Calculated properties

Y5Ti3N8 [R-3m, No. 166], -1.6% uniaxial strain along [1-100] by HISS → volume per atom 12 Å³/atom
Hf4TiAl3 [Fmmm, No. 69] by SevenNet-l3i5 (machine-learned potential) → bulk modulus K 118 GPa
ZrPt6Al [P4/mmm, No. 123] by GGA-PBEsol → volume per atom 15 Å³/atom
FeAu2In [Pmmm, No. 47], +3% uniaxial strain along [100], other dimensions held by r²SCAN → average DOS within approximately ±0.4 eV of the Fermi level 0.523 states/eV per atom, maximum local spin moment 3.134 μ_B, strain energy 6.610 meV/atom, applied uniaxial stress (σ > 0 for tension) 4.096 GPa
Hf8NiAg3 [P4/mmm, No. 123] by GGA-PBEsol → E_f -0.2 eV/atom
InGaWO6 [P-31c], -1% uniaxial strain along [0001] by GGA-PBEsol → volume per atom 11 Å³/atom
C14H14N4O6 [P-1, No. 2] by HSE06+BSE → electron–hole binding energy of the lowest direct excitonic state 1.619 eV
Zn2Ga2S2Se3 [P-3m1, No. 164] by PET-MAD-S 1.6+D3(BJ) (machine-learned potential) → polycrystalline shear modulus in the Voigt-Reuss-Hill approximation 22.24 GPa, aggregate Young's modulus Y (VRH) 57.20 GPa, elastic stiffness c11 109.5 GPa, elastic stiffness c12 43.70 GPa, elastic stiffness c13 16.55 GPa, elastic stiffness c33 58.58 GPa
Mg2LaAs2 [P-3m1, No. 164], +3% biaxial strain in the (0001) plane by GGA-PBEsol → average DOS within approximately ±0.2 eV of the Fermi level 0.436 states/eV per atom, mean in-plane stress σ∥ (positive = tensile) 2.968 GPa
Ti6C [P-31m] by r²SCAN → bulk modulus K 131 GPa
CaIr2In9 [P6/mmm, No. 191] by GGA-PBEsol → average DOS within approximately ±0.4 eV of the Fermi level 0.318 states/eV per atom
CaTl2I4 [C2/m, No. 12] by DFT-LDA → shear sound speed (polycrystalline) 1.197 km/s, Debye temperature from elastic constants 119.1 K
InAl2GaSb3As [Pm, No. 6], +1% biaxial strain in the (001) plane by r²SCAN → longest Ga–X distance (X = first-shell neighbor) 2.717 Å, strain component in the direction normal to (001) -0.616 %
H4CdO2F2 [C2/m, No. 12] by BEEF-vdW → calculated lowest direct band-gap energy E_dir 3.940 eV
C4H11NO2 [P2_1/c, No. 14], at 4.5 GPa by r²SCAN-L → directional harmonic mean hole mass ⟨1/mh*⟩⁻¹ 1.614 m_0
SbGa3N2As2 [Cm, No. 8], at 3 GPa by r²SCAN → average DOS within approximately ±0.2 eV of the Fermi level 0.193 states/eV per atom
Sc3Fe2RuSi3 [Amm2, No. 38], -3.6% biaxial strain in the (001) plane by GGA-PBEsol → volume per atom 14 Å³/atom
FeCoIn [I4mm, No. 107] by LDA (VWN) → net magnetic moment μ 1.3 Bohr magnetons per atom
Ta3Ni4 [I4/mmm], -1.6% biaxial strain in the (110) plane by GGA-PBEsol → volume per atom 13 Å³/atom
Al2TaPO8 [Cmmm, No. 65], at 6 GPa by PET-OMat-S (machine-learned potential) → volume per atom 9 Å³/atom
Ir3CuZn4 [Cmcm, No. 63] by DFT-LDA → average DOS within approximately ±0.4 eV of the Fermi level 0.437 states/eV per atom
CdSc2SnO6 [R3, No. 146], on the lattice of MgSc2SnO6 by GW (G₀W₀@r²SCAN) → calculated band gap 4.8 eV
Cs2TlBr3 [Immm, No. 71] by RS-DDH → calculated band gap 5.6 eV
PtPd2NiGe4 [Pm] by GGA-PBEsol → volume per atom 15 Å³/atom